First-principles data

r2SCAN run on Co2Al3 in R-3m, (10-11) surface, 9.4 Å film finished: vacuum work function = 4.3 eV
HSE06 run on Sc5MoN6 (010) in C2/m, film 4.7 angstroms in thickness (remark: doubtful) finished: vacuum work function = 2.2 eV